Compound & Symmetry & Theory & Remark & HfCl4–ZrCl4 mixing energy (P2/c endmembers as reference) [meV atom⁻¹] \\
\hline
HfZrCl8 & P2, no. 3 & LDA & doubtful: it includes the strain energy of another functional's geometry & -0.086 \\